Calculated properties

Calculations on trigonal titanium ditelluride (0001)/tetragonal HfSiS(001) with r²SCAN+rVV10 yield an ideal work of separation of 0.30 J/m², a minimum atom–atom distance between film and substrate of 3.53 Å and a contact potential difference Φ(TiTe2) − Φ(HfSiS) of 0.26 eV.
Calculations on cubic boron arsenide (110)/cubic SiC2N4(110) with r²SCAN+rVV10 yield an ideal work of separation of 0.76 J/m², a minimum atom–atom distance between film and substrate of 1.45 Å and an interfacial dipole energy of 0.34 eV.
Calculations on titanium nitride (001) in contact with C49-structured titanium disilicide (010) with r²SCAN+rVV10 yield an ideal work of separation of 1.67 J/m², an adhesion work (no more than twice the surface energy of the metal) of 1.67 J/m², a θ_c of 94 deg and an equilibrium interface separation d_eq of 1.90 Å.
Calculations on hexagonal zirconium(10-10)/γ-Ca2GeO4(100) with r²SCAN+rVV10 (remark: this method failed a lab check: work of separation) yield an ideal work of separation of 1.57 J/m².
Calculations on P-3c1 Mg4Nb2O9(0001) on P63/mmc Sc2O2S(0001) with r²SCAN+rVV10 yield an ideal work of separation of 0.75 J/m², a minimum atom–atom distance between film and substrate of 2.01 Å and an interfacial dipole energy of -0.61 eV.
Calculations on Pnma GeSe(001) on Ama2 Sr2GeSe4(100) with r²SCAN+rVV10 yield an ideal work of separation of 0.49 J/m², a minimum atom–atom distance between film and substrate of 2.79 Å and an interfacial dipole energy of 1.28 eV.
Calculations on orthorhombic chromium monoboride (010)/rhombohedral IGZO(11-20) with r²SCAN+rVV10 (remark: this method failed a lab check: work of separation) yield an ideal work of separation of 2.29 J/m².
Calculations on cubic SiGe(110)/orthorhombic Sr3Sn2O7(100) with r²SCAN+rVV10 yield an ideal work of separation of 0.95 J/m², a minimum atom–atom distance between film and substrate of 1.61 Å and an interfacial dipole energy of 2.92 eV.
With r²SCAN+rVV10, we obtain for tetragonal zinc germanium arsenide (110)/tetragonal InGaSb2(100) [zincblende (110)] an ideal work of separation of 0.80 J/m², a minimum atom–atom distance between film and substrate of 2.44 Å and an interfacial dipole energy of 0.32 eV.
Calculations on hexagonal carbon(0001)/cubic copper(I) chloride (110) with r²SCAN+rVV10 (remark: this method failed a lab check: work of separation) yield an ideal work of separation of 0.24 J/m².
Calculations on tetragonal silver indium sulfide (101)/hexagonal sodium peroxide (10-10) with r²SCAN+rVV10 yield an ideal work of separation of 0.96 J/m², a minimum atom–atom distance between film and substrate of 2.15 Å and an interfacial dipole energy of 2.65 eV.
Calculations on tetragonal Y2BiO2(101)/cubic FeCo(110) with r²SCAN+rVV10 yield an ideal work of separation of 1.98 J/m², a minimum atom–atom distance between film and substrate of 2.01 Å and a contact potential difference Φ(Y2BiO2) − Φ(FeCo) of -1.13 eV.
Calculations on I41/amd Sn(101) on Fd-3m LuIr2(110) with r²SCAN+rVV10 yield an ideal work of separation of 3.29 J/m², a minimum atom–atom distance between film and substrate of 2.63 Å and a contact potential difference Φ(Sn) − Φ(LuIr2) of -0.38 eV.
With r²SCAN+rVV10, we obtain for gold(111) in contact with pentamolybdenum trisilicide (101) an ideal work of separation of 2.88 J/m², a θ_c of 0 deg and an equilibrium interface separation d_eq of 1.90 Å.
Calculations on rhombohedral boron(01-12)/orthorhombic cadmium diphosphide (010) with r²SCAN+rVV10 yield an ideal work of separation of 2.31 J/m², a minimum atom–atom distance between film and substrate of 1.94 Å and an interfacial dipole energy of 1.50 eV.
Calculations on body-centered cubic tungsten(110)/hexagonal tantalum disilicide (10-10) with r²SCAN+rVV10 yield an ideal work of separation of 4.37 J/m², a minimum atom–atom distance between film and substrate of 2.38 Å and a contact potential difference Φ(W) − Φ(TaSi2) of 0.49 eV.